{"compound": "Hg2ZnSSe2", "space_group": "#156", "system": "P = 3 GPa", "method": "DFT-PBEsol", "near-Fermi-level density of states (DOS, window half-width ≈ 0.2 eV) [states/eV per atom]": 0.410}
{"compound": "AlScSi2", "space_group": "#164", "method": "OFR2", "near-Fermi-level density of states (DOS, window half-width ≈ 0.2 eV) [states/eV per atom]": 0.277}